First-principles data

Crystal & System & Method & Remark & Result \\
\hline
amorphous InGaZnO4 & O atom (bonded to 1 Ga and 3 Zn; 3.10 Å from the defect) at an O vacancy (charge 0; the missing O was bonded to 2 In, 1 Ga and 1 Zn; nearest metals Ga at 1.4 Å, In at 2.0 Å, Zn at 2.5 Å, In at 2.7 Å and Zn at 3.2 Å) & LAK on r2SCAN geometries & such values missed their lab check; a learned potential made the glass & quadrupole coupling C_Q of ¹⁷O -3.82 MHz \\
a-InGaO (In:Ga = 3:1) & O atom (bonded to 4 In at 2.15 to 2.29 Å), defect-free, quenched sample 3 & r2SCAN & such values missed their lab check; a learned potential made the glass & quadrupole coupling C_Q of ¹⁷O 4.74 MHz; field-gradient asymmetry η 0.38 \\
amorphous In-Ga-Zn oxide (In:Ga:Zn = 1:3:2) & O atom (bonded to 1 In, 1 Ga and 1 Zn at 1.87 to 2.05 Å), defect-free, quenched sample 7 & HSE06 on r2SCAN geometries & such values missed their lab check; a learned potential made the glass & quadrupole coupling C_Q of ¹⁷O 3.73 MHz \\